DFT results

Compound & Case & Functional & Result \\
\hline
In_5 cluster on β-Si₃N₄(101̄0) with 4.5 NH₂ and 4.5 NH groups per nm² & lowest in energy among the heaped or upright isomers & r2SCAN+rVV10 & minimum In–In distance within the cluster 2.80 Å; shortest distance to a surface N atom 2.34 Å; cluster net charge from Bader analysis 0.03 e; sum of the Hirshfeld spin moments of the cluster atoms 1.0 Bohr magnetons; binding energy of the cluster to the surface, relative to the free cluster in the same frozen geometry (positive if bound) 1.94 eV \\
a 3-atom In cluster on monolayer 1T-HfS2 & lowest flat-lying form & r2SCAN+rVV10 & minimum In–In distance within the cluster 3.83 Å; shortest distance to a surface S atom 2.79 Å; cluster net charge from Bader analysis 1.98 e; sum of the Hirshfeld spin moments of the cluster atoms 0.0 Bohr magnetons; binding energy of the cluster to the surface, relative to the free cluster in the same frozen geometry (positive if bound) 4.63 eV \\